Computed values

- BaSn3 in P63/mmc, (10-10) surface, ending in Ba over Sn: r²SCAN outer atoms move out from slab middle (Ba) -0.31 Å
- TaRu3 in P-6m2, silicon dissolved at low concentration: r²SCAN (remark: it replaces Ta; with a chemical potential of -1.07 eV for the replaced atom) heat of solution from its element -2.40 eV
- Sc4PdPt2 in R-3m, (0001) surface, ending in Sc over Pt: r²SCAN tensile surface stress averaged over directions 1.9 N/m
- Ba2ScSbO6 in Fm-3m, small electron polaron: r²SCAN trapping energy 0.63 eV, level below conduction band 2.02 eV, distortion energy 1.39 eV
- YCo3P2 in Pmmn, (0 1 0) slab, terminated by YCo3P2 over Co: r²SCAN work function 4.06 eV
- monoclinic hafnium dioxide, migration of the nitrogen interstitial, charge state +3: r²SCAN (remark: this method missed its lab check) migration barrier (within the (1 0 0) plane) 1.73 eV
- Hf3TiO8 in I-42m, O vacancy, site 8i at 0.21 0.21 0.16: r2SCAN with HSE06 band edges transition level above valence band (+2/0) 4.21 eV, transition level below conduction band (+2/0) 0.95 eV, transition level above valence band (0/-1) 4.35 eV, transition level below conduction band (0/-1) 0.81 eV
- Cd2ZnS3 in Imm2, lithium on the cadmium site (Li_Cd): r2SCAN with HSE06 band edges unpaired electrons (charge +1) 0.00, unpaired electrons (charge 0) 1, unpaired electrons (charge -1) 0.00
- wurtzite gallium(III) nitride, carbon on the nitrogen site paired with interstitial lithium (C_N–Li_i): r²SCAN transition level above valence band (+1/0) -0.04 eV
- CaNi5 in P6/mmm, (0001) slab, terminated by 3 Ni over CaNi2: r²SCAN work function 4.59 eV
- MoAl5 in P321, (10-10) slab, terminated by Mo3Al17 over Mo4Al16: r²SCAN surface energy 1.76 J/m²
- Cd2SnBr6 in C2/m: r2SCAN+rVV10 layer ionisation energy 6.54 eV, layer electron affinity 3.43 eV, layer thickness between outermost nuclei 3.34 Å, layer spacing in the crystal 6.32 Å, shortest contact between layers 3.68 Å
- Ge2Te3 in P-31m, (0001) slab, terminated by 3 Te over Ge: r2SCAN+rVV10 outer atoms move out from slab middle (Te) -0.01 Å
- ilmenite-type zinc tin trioxide in R-3, aluminum on the zinc site (Al_Zn): r2SCAN with HSE06 band edges transition level above valence band (+1/0) 3.34 eV, transition level below conduction band (+1/0) 0.02 eV
- MgS in F-43m, O on S's site: r2SCAN with HSE06 band edges transition level above valence band (+1/0) 0.41 eV, transition level below conduction band (+1/0) 4.12 eV
- SrIrO4 in Pbcm: r²SCAN nearest neighbours (Ir–O) 1.86 Å, nearest neighbours (Sr–O) 2.49 Å